Computed values

Q: What does r2SCAN+rVV10 give for orthorhombic RaPb2F6 (space group Immm)?
A: The volumetric mass density is 7.57 g/cc, the energy relative to competing phases is 21 meV/atom and the atomisation energy per atom is 4.54 eV/atom.

Task: estimate the r2SCAN meta-GGA result for orthorhombic Ba2PdO3 (space group Immm).
Answer: volumetric mass density 6.78 g/cc, energy relative to competing phases -72 meV/atom and atomisation energy per atom 4.98 eV/atom

Task: estimate the r2SCAN meta-GGA result for monoclinic CsNa2LuF6 (space group P21).
Answer: volumetric mass density 4.53 g/cc, energy relative to competing phases 57 meV/atom and atomisation energy per atom 4.76 eV/atom

Task: estimate the r2SCAN meta-GGA result for monoclinic Ca2TiGeO6 (space group P21/c).
Answer: volumetric mass density 4.58 g/cc, energy relative to competing phases 27 meV/atom and atomisation energy per atom 5.94 eV/atom

Task: estimate the r2SCAN meta-GGA result for rhombohedral ZnGeP2S6 (space group R3).
Answer: volumetric mass density 2.95 g/cc, energy relative to competing phases 49 meV/atom and atomisation energy per atom 3.36 eV/atom

Task: estimate the r2SCAN meta-GGA result for ZrTi2O3 (space group P-6).
Answer: volumetric mass density 5.78 g/cc, energy relative to competing phases 62 meV/atom, atomisation energy per atom 6.73 eV/atom and DOS at the Fermi level 0.07 per eV per atom

Q: What does r2SCAN meta-GGA give for hexagonal LaNiP (space group P63/mmc)?
A: The volumetric mass density is 6.61 g/cc, the energy relative to competing phases is -56 meV/atom, the atomisation energy per atom is 5.27 eV/atom and the DOS at the Fermi level is 0.37 per eV per atom.

Q: What does r2SCAN meta-GGA give for monoclinic sodium trifluoroberyllate (NaBeF3) (space group P21)?
A: The volumetric mass density is 2.50 g/cc, the energy relative to competing phases is 22 meV/atom and the atomisation energy per atom is 4.81 eV/atom.

Q: What does r2SCAN+rVV10 give for NdPt2O4 (space group I41/a)?
A: The volumetric mass density is 11.28 g/cc, the energy relative to competing phases is -31 meV/atom and the DOS at the Fermi level is 0.40 per eV per atom.

Task: estimate the r2SCAN meta-GGA result for monoclinic SrCu2Sn2 (space group C2/m).
Answer: volumetric mass density 6.72 g/cc, energy relative to competing phases -2 meV/atom, atomisation energy per atom 3.60 eV/atom and DOS at the Fermi level 0.37 per eV per atom

Task: estimate the r2SCAN meta-GGA result for orthorhombic cesium orthoarsenate (Cs3AsO4) (space group Fmm2).
Answer: volumetric mass density 4.69 g/cc and atomisation energy per atom 3.83 eV/atom

Task: estimate the r2SCAN+rVV10 result for Sc2Cl3 (space group C2/m).
Answer: volumetric mass density 2.93 g/cc, energy relative to competing phases -8 meV/atom and atomisation energy per atom 4.55 eV/atom

Q: What does r2SCAN meta-GGA give for orthorhombic Zr3Sn (space group Cmcm)?
A: The volumetric mass density is 7.31 g/cc, the energy relative to competing phases is 29 meV/atom, the atomisation energy per atom is 5.48 eV/atom and the DOS at the Fermi level is 0.64 per eV per atom.

Q: What does r2SCAN+rVV10 give for orthorhombic LuIrSi (space group Pnma)?
A: The volumetric mass density is 12.99 g/cc, the energy relative to competing phases is -89 meV/atom, the atomisation energy per atom is 6.85 eV/atom and the DOS at the Fermi level is 0.28 per eV per atom.

Q: What does r2SCAN+rVV10 give for hexagonal Na4ZnPCl3 (space group P63/mmc)?
A: The volumetric mass density is 2.58 g/cc and the atomisation energy per atom is 3.13 eV/atom.

Q: What does DFT (PBEsol) give for cubic LiIrPtGa (space group F-43m)?
A: The volumetric mass density is 14.88 g/cc and the DOS at the Fermi level is 0.24 per eV per atom.